{"compound": "Cd3Mg2Se5", "space_group": "#36", "system": "temperature: 300, mass of: Mg, mass: 112.4", "method": "Boltzmann equation in r²SCAN+rVV10, with Mg's mass set to 112.4", "orientation-averaged phonon thermal conductivity at 300 K from the Boltzmann transport equation using r²SCAN and a modified mass for one element [W m-1 K-1]": 5.06, "phonon thermal conductivity κph in the highest-κ direction at 300 K, from the Boltzmann equation with r2SCAN and a modified mass for one element [W m-1 K-1]": 5.67, "minimum over directions of the lattice thermal conductivity κl at 300 K from r2SCAN Boltzmann transport with mass substitution on one element [W m-1 K-1]": 4.66, "κ_lat anisotropy ratio (max/min) at 300 K from the r2SCAN phonon BTE with mass substitution on a single element": 1.22, "mean phonon thermal conductivity of the isotopically pure crystal at 300 K from the Boltzmann transport equation in r2SCAN, with the mass of one element altered [W m-1 K-1]": 5.16, "r²SCAN BTE mode-averaged phonon linewidth normalized by frequency at 300 K with mass substitution on one element [%]": 2.17}
{"compound": "AsCa", "space_group": "#189", "method": "r²SCAN+rVV10", "calculated E_gap [eV]": 0.05}
{"compound": "AsInS4", "space_group": "#10", "method": "vdW-DF3-opt2", "D_calc [g cm⁻³]": 4.22, "E_hull (compound itself excluded from the hull) [meV atom⁻¹]": 184, "N(EF) [per eV per atom]": 0.27}
{"compound": "PS2Sc3", "space_group": "#71", "method": "isotropic Eliashberg theory in r²SCAN", "Tc (iso. Eliashberg, r2SCAN, incl. any SOC correction) [K]": 0.2}
{"compound": "Al6O12Sr4Te sodalite", "system": "temperature: 300", "method": "DFT (PBEsol)", "c-axis lattice thermal conductivity at 300 K (BTE, PBEsol) [W m-1 K-1]": 1.42}
{"compound": "high-barium disilicate", "method": "hybrid DFT (HSE06)", "calculated smallest direct band-gap energy Eg,dir [eV]": 6.57}
{"compound": "CdHf2(103) surface", "space_group": "#139", "method": "DFT (r2SCAN)", "work function [eV]": 4.34}
{"compound": "zinc-blende SiSn", "method": "DFT (r2SCAN)", "magnetic moment [μ_B/atom]": 0.00}
{"compound": "BaGd2O4", "space_group": "Pnma", "system": "(302) surface", "method": "DFT (r2SCAN)", "surface energy γ [J m⁻²]": 1.04}
{"compound": "ZrTa2N", "space_group": "P4/nmm", "method": "Ziman's formula (on r²SCAN's electron-phonon coupling, with PBEsol's spin-orbit correction)", "temperature coefficient of the phonon-limited resistivity at 300 K (r2SCAN, with any spin-orbit correction) [% per K]": 0.372}
{"compound": "LaSnBi", "space_group": "Cmcm", "system": "(131) surface", "method": "r²SCAN+rVV10", "surface energy γ [J m⁻²]": 0.90}
{"compound": "Hg4MgTe5(100) surface", "space_group": "#82", "method": "r²SCAN+rVV10", "surface energy γ [J m⁻²]": 0.25}
{"compound": "CaPdSr", "space_group": "#14", "method": "r²SCAN, from the optical spectrum", "free-carrier plasma energy [eV]": 2.59}
{"compound": "C54 TiGe2", "space_group": "Fddd", "method": "r²SCAN with the coupling to phonons", "r2SCAN electronic specific heat coefficient γ, including any spin-orbit correction [mJ/(mol K²)]": 2.95}
{"compound": "Br6CaHf", "space_group": "#148", "method": "PBE0", "formation energy [eV/atom]": -1.79}
{"compound": "LaPdSi2", "space_group": "Cmcm", "method": "DFT (r2SCAN)", "bulk modulus K [GPa]": 111}
{"compound": "Hf5N2(510) surface", "space_group": "#15", "method": "DFT (r2SCAN)", "work function [eV]": 4.01}
{"compound": "rutile manganese(II) fluoride(110) surface", "method": "r²SCAN+U", "surface energy γ [J m⁻²]": 0.55}
{"compound": "LiNa3O5Te", "space_group": "#2", "method": "G0W0 with spin-orbit coupling", "calculated E_gap [eV]": 5.58}
{"compound": "Sr14Sn3As12", "space_group": "R3", "method": "Boltzmann equation in r²SCAN+rVV10", "proportion of κL due to wave-like phonon tunnelling at 300 K (Boltzmann equation, r2SCAN) [%]": 23.46, "r2SCAN+rVV10 anisotropy ratio (max/min) of the lattice thermal conductivity at 300 K": 1.06, "lowest directional κL at 300 K (r2SCAN+vdW) [W m-1 K-1]": 0.96, "r2SCAN+vdW average phonon linewidth-to-frequency ratio at 300 K [%]": 1.9, "κl,avg (300 K, phonon BTE, r2SCAN) [W m-1 K-1]": 1.00}
{"compound": "cubic strontium chloride(111) surface", "method": "DFT (r2SCAN)", "surface energy γ [J m⁻²]": 0.23}
{"compound": "Ir2Mn", "space_group": "#139", "method": "DFT (r2SCAN)", "mean absorption cross section per unit volume of a small sphere in water at wavelengths from 400 to 700 nm [μm² per μm³]": 7.7}
{"compound": "Ti2V3C4", "space_group": "C2/m", "method": "DFT (r2SCAN)", "width of the energy window where the principal components of Re ε differ in sign [eV]": 0.00, "chroma C*": 4, "lightness in CIE L*a*b* colour space": 75, "a* (redness/greenness)": 2, "b* color value (+ yellow, − blue)": 3, "smallest principal plasma frequency ħω_p [eV]": 2.78}
{"compound": "ZnBe3Se4", "space_group": "P-43m", "method": "DFT (r2SCAN)", "D_calc [g cm⁻³]": 4.57, "E_hull (compound itself excluded from the hull) [meV atom⁻¹]": 25, "E_coh [eV/atom]": 3.76}
{"compound": "CuGdLiTe4(001) surface", "space_group": "#25", "method": "DFT (r2SCAN)", "surface energy γ [J m⁻²]": 0.05}
{"compound": "MgSe2Zn", "space_group": "#31", "method": "r²SCAN+rVV10", "volume per atom [Å³/atom]": 24.2}
{"compound": "InRbTe2(110) surface", "space_group": "#140", "method": "DFT (r2SCAN)", "surface energy γ [J m⁻²]": 0.19}
{"compound": "CaLaGa3S7", "space_group": "P21", "method": "r²SCAN+rVV10", "magnetic moment [μ_B/atom]": 0.00}
{"compound": "palladosilicide (palladium silicide)", "method": "G0W0@r²SCAN", "excited-electron lifetime at 2 eV from one-shot GW [fs]": 18.4, "G0W0 electron inelastic mean free path at 2 eV [nm]": 9.3, "G0W0 electron inelastic mean free path at 5 eV [nm]": 2.3, "G0W0 quasiparticle lifetime of holes 2 eV below the Fermi level [fs]": 16.9, "hole IMFP at 2 eV (G0W0) [nm]": 2.0}
{"compound": "(CH3NH3)2CdI4", "space_group": "#64", "method": "HSE06+D3", "magnetic moment [μ_B/atom]": 0.00}
{"compound": "chalcopyrite lithium gallium telluride", "method": "AMSET without the carriers' screening of phonons (r²SCAN's bands fitted to HSE06's, with spin-orbit coupling)", "AMSET-calculated electron mobility μe at 600 K [cm²/(V s)]": 12, "maximum n-type power factor at 600 K (AMSET) [μW/(cm K²)]": 14.1, "n-type Seebeck coefficient S (10¹⁹ cm⁻³, 600 K, AMSET) [μV K⁻¹]": -471, "maximum figure of merit zT under electron doping at 600 K using an assumed lattice thermal conductivity": 0.61, "AMSET electron mobility along the second-best axis at 600 K [cm²/(V s)]": 14, "inverse electron lifetime due to polar phonons in the impurity-free crystal at 600 K [per ps]": 138.0}
{"compound": "HgTm2(210) surface", "space_group": "#62", "method": "r²SCAN+rVV10", "surface energy γ [J m⁻²]": 1.43}